Simulation summary

LaYH2Cl4 in P-6m2 was studied in r2SCAN+rVV10, where its ab-plane effective electron mass equals 3.4 m_0.